Calculated properties

Calculations on AlGaN2 (P3m1) with AM05 yield a formation energy per atom of -1.07 eV/atom.